Computed values

Rb₂GdScO₄ (#60); DFT-HSE06; theoretical band gap 5.12 eV
Zr₄As₅ (#194); DFT-r2SCAN; theoretical band gap 0.00 eV